Computed values

HSE06 hybrid DFT gives the S_N–Zn_Al pair in w-AlN (net charge +1, electron spin 1/2, roughly Cs local symmetry) a net spin on all the Al atoms of 0.00 electrons, a net spin on all the N atoms of 0.90 electrons, a net spin on all the S atoms of 0.04 electrons and a net spin on all the Zn atoms of 0.05 electrons.